Computed values

transition-state theory on r2SCAN+rVV10 predicts that the reaction C-H* + RuO4 → C-(RuO4·H)* at a full inhibitor layer of (dimethylamino)dimethyl(octyl)silane (bound by SiMe2(nOct)(NMe2) + H* → SiC10H23* + C2H7N; 0.7 per nm²) on methyl-functionalized amorphous SiO₂ (model of SiOCH) with 2.8 Si-CH₃/nm² and 1.4 OH/nm² (1.45 nm² periodic slab, gas held at 10 Pa) (remark: not checked against measurements; an unconfirmed saddle; one patch of a glass that a learned potential made; the slab may have a lower form; with estimated vibrations) has a log10 of the prefactor of the reaction from the adsorbed state in s⁻¹ (250 °C) of 11.8 and a log10 of the rate constant of the reaction from the adsorbed state in s⁻¹ (250 °C) of 1.2.